| Formula | Space group | Functional | Calculated VBM–CBM gap [eV] |
|---|---|---|---|
| ZrHf<sub>2</sub>O<sub>6</sub> | P-3m1, #164 | PBE0@PBE | 6.25 |